Crystal  Symmetry  Case  Theory  γ_surf [J/m²]
Cd2Ag3Ba  #191  (21-30)-oriented surface  r2SCAN meta-GGA  0.7